Simulation summary

| Crystal | Space group | Case | Functional | Remark | Result |
|---|---|---|---|---|---|
| rutile TiO2 | P42/mnm | F on O's site next to Mg on Ti's site, charge 0, spin 1/2, about C1 symmetry, nucleus: Ti with 6 O at 1.85 to 2.11 Å, 2.11 Å from the atom with the most spin | HSE06 | this charge is never the stable one | smallest-magnitude principal value of the ⁴⁷Ti hyperfine tensor 2.73 MHz; intermediate-magnitude principal value of the ⁴⁷Ti hyperfine tensor 3.14 MHz; principal titanium-47 hyperfine parameter of greatest magnitude 3.39 MHz; core contribution to A_iso(⁴⁷Ti) -1.09 MHz |
| amorphous phase of In-Ga-Zn-O with 1:4:1 cation stoichiometry | - | Ga atom (neighbours O at 1.89, 1.93, 1.98, 1.99 and 2.00 Å; nearest metal Ga at 2.86 Å; 2.42 Å from the defect) at interstitial H (charge +1; as a hydroxyl; nearest metals Ga at 2.4 Å, In at 2.8 Å, Ga at 2.8 Å, Ga at 3.0 Å and In at 3.1 Å) | r2SCAN | such values missed their lab check; a learned potential made the glass | ⁷¹Ga QCC (C_Q) 12.2 MHz; ηQ 0.64 |
| amorphous phase of In-Ga-Zn-O with 1:1:2 cation stoichiometry | - | O atom (neighbours Zn at 1.91 Å (which has 4 O), Zn at 2.02 Å (4 O), Zn at 2.03 Å (4 O), In at 2.19 Å (5 O)), defect-free, melt-quenched sample 8 | r2SCAN | not checked against measurements; a learned potential made the glass | initial-state chemical shift of the O 1s binding energy from its mean in the defect-free film 0.52 eV |
| Zn on Ta's site in amorphous Ta39Al14N47 | - | mean over sites | r2SCAN | not checked against measurements; a learned potential made the glass | substitution energy relative to bulk Zn and bulk Ta 1.88 eV |